compound; theory; ideal work of separation [J/m^2]; minimum atom–atom distance between film and substrate [Å]; interfacial dipole shift [eV]
Ga2AsP(112) [P-4m2] [zincblende (110)] on a MoS2(0001) [P6_3/mmc] substrate; r2SCAN+rVV10; 0.26; 3.43; -0.12